1. Pb9CuPd8CoZr9 (I-4m2), (211) surface: DFT (r2SCAN) surface energy 1.5 J/m2